Calculated properties

| Formula | Space group | System | Theory | Quadrupole coupling eQVzz/h of ²⁷Al [MHz] | Net spin on the atom (in its Voronoi cell) [electrons] |
|---|---|---|---|---|---|
| wurtzite AlN | No. 186 | Ca_{Al}-H_{i} complex, charge +1, spin 1/2, about C1 symmetry, nucleus: Al with 4 N at 1.86 to 1.90 Å, 1.9 Å from the atom with the most spin | DD-PBE0 on HSE06 geometries | 6.52 | -0.004 |
| corundum (Al2O3) | - | C_{O}-Y_{Al} complex, charge -1, spin 1/2, about C1 symmetry, nucleus: Al with 5 O at 1.85 to 2.04 Å and 1 C at 1.91 Å, 1.91 Å from the atom with the most spin | PBEsol on HSE06 geometries | -13.8 | 0.012 |